First-principles data

TmMn6Ga2Sn4 (P6/mmm), (0001) surface by RPBE => adsorption energy of CO by RPBE -0.99 eV, adsorption energy of COOH by RPBE -0.10 eV, adsorption energy of CO less that of COOH by RPBE -0.89 eV
Ni2PdSi4 (R-3m) by r2SCAN => bulk modulus 170 GPa